DFT results

Q: What does DFT-r2SCAN give for GeTe (germanium telluride) [R3m, no. 160] (polar rhombohedral, (01-1-1) plane sheared in the [10-11] direction, all other stresses relaxed to zero) (remark: past the peak, where the crystal may have given way)?
A: The distance between the Ge-Te neighbours that the load stretches most (at 4.4% shear strain) is 2.916 Å.